## aqueous cleavage of the Si-O bond of Si(OH)-O at a corner of the prism Si6O9, on the edge between its two triangles, whose other corners bear H (a cluster model of SiO2) by HF2⁻, plus 3 explicit H2O, etchant conc. 1 M, proceeding associatively on a path other than the lowest found
r2SCAN-D4/SMD//B3LYP-D4 results
remark: this method missed its lab check
activation free energy at 25 °C (largest rise from the reactants or any earlier minimum): 46.0 kJ/mol

## the intermediate in the aqueous cleavage of the Si-Si bond of SiF3-SiH3 (a cluster model of silicon) by HF, 3 further explicit waters, etchant at 1 mol/L, associative path; at this point: adduct
B3LYP-D4/C-PCM results
Si-Si bond distance (bond to the leaving group): 2.344 angstrom

## amorphous In-Ga-Zn oxide (In:Ga:Zn = 5:1:3), O atom (bonded to 1 In and 3 Zn; 3.40 Å from the defect) at interstitial H (charge -1; as H on metal; nearest metals In at 1.8 Å, In at 2.1 Å, Zn at 2.3 Å, In at 3.2 Å and In at 3.3 Å)
r²SCAN results
remark: such values missed their lab check; a learned potential made the glass; usually not the lowest form at this charge; includes a lasting rearrangement of the glass
¹⁷O quadrupole coupling constant (C_Q): -2.34 MHz
quadrupolar asymmetry parameter η_Q: 0.80

## pristine MgO(100), intact adsorbed Hf(NMe2)4, adsorbed at a surface density of 0.71 × 10¹⁴ per cm²
r2SCAN on r2SCAN+rVV10 geometries results
ΔE_vac (adsorbate-covered minus adsorbate-free surface): -0.01 eV

## added Mg atom in organosilicate glass (SiCOH), methyl-to-silicon ratio 2:3, mean over the most stable site of each cell
DD-PBE0 on r2SCAN geometries results
remark: not checked against measurements; the glass is a bond-switching model
trap level E_t − E_v (+2/0): 5.90 eV

## hydroxylated m-HfO2(-111) [2.3 terminal + 2.3 bridging OH nm⁻², 1.5 OH nm⁻² → Br], in-plane supercell area: 1.31 nm2
r2SCAN+rVV10 results
no. of broken back bonds (whole cell): 0.0

## bcc tungsten (110) junction containing 3.5 oxygen atoms per square nanometre at the interface, stacking from bottom to top, close-packed rows parallel
r²SCAN results
remark: an idealized interface
Bader charge transfer per unit area, O (positive when the O donates electrons): -4.3 e/nm²

## vacuum-separated ZrO2 (100) slab containing 2 cation planes and constructed from the non-centrosymmetric orthorhombic structure (space group Pca2_1), polar axis along c, 2 H2O adsorbed on each surface per 26 Å² cell
r2SCAN+rVV10 results
remark: not checked against measurements
⟨M–OH⟩ bond length for surface OH shared by 2 metal centers: 2.22 angstrom
average Bader charge of surface OH bonded to 2 cations: -0.70 e
mean metal–ligand bond length of surface H2O species attached to 1 metal centre: 2.34 angstrom
mean Bader charge of surface μ_1-H2O: 0.01 e

## a-In–Ga–Zn–O with cation ratio In:Ga:Zn = 2:2:1, O atom (bonded to 1 In and 2 Ga at 1.88 to 2.12 Å), melt-quench model no. 7, without defects
LAK on r2SCAN geometries results
remark: such values missed their lab check; a learned potential made the glass
¹⁷O quadrupole coupling constant (C_Q): 4.95 MHz

## polar orthorhombic (Pca21) HfO2 with Ca on 3.12% of the cation sites and compensating vacancies on 1.56% of the O sites, (001) film at 0% biaxial strain, one quasi-random Hf31CaO63 cell, single domain, axis 1 the long one and 3 along the polarization as counted from fluorite
GGA-PBEsol results
remark: not checked against measurements
C44: 86 GPa
C55: 84 GPa
C66: 121 GPa

## the gas-phase reaction Hf(CH3O)(MeCp)2(CH3) + Si(NH2)4 → Hf(NHSi(NH2)3)(CH3O)(MeCp)2 + CH4, second reactant: a molecular model of an amino group; surface modeled: silicon nitride
ωB97M-V//ωB97X-D3(BJ) results
remark: not checked against measurements
activation enthalpy at 298 K relative to the separated reactants on the singlet surface: 74.5 kJ/mol

## NiSi [Pnma], interstitial Ag
optB86b-vdW on r2SCAN geometries results
remark: not checked against measurements; it pushes an atom of Ni off its site
E_sol(Ag) vs. bulk Ag: 2.63 eV